Q: What does PBEsol give for Al2TiSr3O9 in P-3m1, #164 (-1% biaxial strain in the (0001) plane) (remark: without LO-TO splitting)?
A: The highest zone-center phonon frequency is 769 cm⁻¹.